Computed values

Calculations on La2MgCo5B2 [P4/mbm] with r²SCAN yield a magnetic moment per atom of 0.05 Bohr magnetons per atom.

Calculations on CrMnRh4Ga2 [P4/mmm] with r²SCAN yield a magnetic moment per atom of 0.00 Bohr magnetons per atom.

Calculations on Cs2LaF6 [P-62m] with r²SCAN yield a magnetic moment per atom of 0.11 Bohr magnetons per atom.

With r²SCAN, we obtain for ScCoNiP2 [I-4m2] a magnetic moment per atom of 0.00 Bohr magnetons per atom.

Calculations on Bi2Cu5B4O14 [P-1] with r²SCAN yield a magnetic moment per atom of 0.04 Bohr magnetons per atom.

Calculations on ordered Hf0.75Zr0.25Mn2 [R3m] with r²SCAN yield a magnetic moment per atom of 0.05 Bohr magnetons per atom.

With r2SCAN+rVV10, we obtain for Tl2Np2TiS6 [C2/m] a magnetic moment per atom of 0.73 Bohr magnetons per atom.

Calculations on TlCrSnCl6 [P312] with r2SCAN+U+rVV10 yield a magnetic moment per atom of 0.00 Bohr magnetons per atom.